Computed values

| Formula | System | Theory | Remark | ΔE_el for the reaction [eV] | Gibbs reaction energy at 200 °C, all gases at 1 bar each [eV] | Gibbs reaction energy at 300 °C, all gases at 1 bar each [eV] | Gibbs reaction energy at 400 °C, all gases at 1 bar each [eV] |
|---|---|---|---|---|---|---|---|
| reaction Ru(hfac)2(CO)2(g) + 6 (CH3)2NNH2(g) → Ru(s) + 6 CH3NCH2(g) + 6 HCN(g) + 6 CO(g) + H2(g) + 12 HF(g) | hfac: hexafluoroacetylacetonate | RPBE//rev-vdW-DF2 | this method missed its lab check, putting depositions too far uphill | 5.22 | -15.17 | -18.94 | -22.73 |